compound	symmetry	functional	remark	top zone-centre optical mode [cm-1]
S4Sc2Zn thiospinel	-	r2SCAN	without LO-TO splitting	379
BeCd4S5	I-4, no. 82	HSE06	without LO-TO splitting	486
HgCd4Te5	R3m	r2SCAN	without LO-TO splitting	157
Mg4Mo2O9	P-3c1	HSE06	without LO-TO splitting	802